Computed values

compound & space group & functional & remark & mixing energy relative to SiO$_{2}$ and TiO$_{2}$ in the P63/mmc structure [meV/atom] \\
\hline
TiSiO$_{4}$ & P6$_{3}$mc & BEEF-vdW & doubtful: it includes the strain energy of another functional's geometry & 3.581 \\